{"formula": "BGeMo₂", "sg": "P6₃/mmc", "xc": "HSE06", "calculated band gap [eV]": 0.0}
{"formula": "F₃Sb", "sg": "Ama2", "xc": "HSE06+D3", "remark": "without LO-TO splitting", "top optical phonon [cm-1]": 588}
{"formula": "AlN₂RuTa₂", "sg": "P4/nmm", "xc": "PET-MAD-S 1.6 (machine-learned potential)", "volume [Å³/atom]": 13}
{"formula": "Mg₂STe", "sg": "I4̄2d", "case": "under an applied pressure of 1 GPa", "xc": "PBEsol", "lowest optical phonon at the zone centre (negative if imaginary) [cm⁻¹]": 60.39, "mean lattice thermal conductivity at 300 K [W/(m K)]": 5.733, "lattice thermal conductivity across the c axis at 300 K [W/(m K)]": 5.807, "lattice thermal conductivity along the c axis at 300 K [W/(m K)]": 5.585, "mean lattice thermal conductivity at 300 K with a single isotope of each element [W/(m K)]": 5.902}
{"formula": "MnFeAs4", "sg": "P2/m", "xc": "r2SCAN", "remark": "doubtful: it relaxed to a cell whose proportions differ from the given one's by over 8%", "volume [Å³/atom]": 17}
{"formula": "CuLaPt₂Si₂", "sg": "P3̄m1", "case": "at the lattice parameters of LaPt₂PdSi₂", "xc": "HISS", "density of states within about 0.2 eV of the Fermi level [states/eV per atom]": 0.370}
{"formula": "B₆ScV₂", "sg": "P6/mmm", "xc": "optB88-vdW", "energy of formation [eV/atom]": -0.8}
{"formula": "Al₃InN₃P", "sg": "Pm", "case": "-2.25% (001) biaxial strain", "xc": "HSE06", "calculated smallest direct gap [eV]": 0.618}
{"formula": "BaCaZn", "sg": "P4/mmm", "xc": "r2SCAN", "density of states within about 0.2 eV of the Fermi level [states/eV per atom]": 0.831, "Drude plasma energy (mean over directions) [eV]": 3.683, "Drude plasma energy (in the basal plane) [eV]": 4.004, "Drude plasma energy (along c) [eV]": 2.939, "resistivity times mean free path, ρλ (mean over directions) [10⁻¹⁶ Ω m²]": 19.03, "resistivity times mean free path, ρλ (in the basal plane) [10⁻¹⁶ Ω m²]": 16.26}
{"formula": "Cl₃K₂Tl", "sg": "Immm", "case": "(100) biaxial strain, ε_∥ = +1.5%, ε_⊥ = 0", "xc": "HSE06", "remark": "without LO-TO splitting", "top optical phonon [cm-1]": 129}
{"formula": "Al₅As₂P₂Sb", "sg": "I4̄m2", "xc": "SOGGA", "remark": "doubtful", "mean electron mass [m_e]": 0.41}
{"formula": "In₃Pd₃Pt₃Sc₂Zr", "sg": "Imm2", "case": "-1% (100) biaxial strain", "xc": "HSE06", "volume [Å³/atom]": 17}
{"formula": "CaCuFTe", "sg": "P4/nmm", "xc": "LAK", "hole mass (harmonic mean over directions) [m_e]": 0.576}
{"formula": "Ga4AlP5", "sg": "I-4", "xc": "HSE06", "volume [Å³/atom]": 20}
{"formula": "Ge₂HfTi₃", "sg": "I4mm", "xc": "r2SCAN", "calculated band gap [eV]": 0.0}
{"formula": "Cs2KYNb2O8", "sg": "P3m1", "xc": "SevenNet-l3i5 (machine-learned potential)", "bulk modulus [GPa]": 37}